Calculated properties

crystal, symmetry, system, functional, result
Ge2Sc2Te5, R3m, -, r²SCAN+rVV10, average DOS within approximately ±0.2 eV of the Fermi level 0.187 states/eV per atom
Mg4ReN4, P-43m, +3% biaxial strain in the (001) plane, PBEsol, calculated band gap 0.00 eV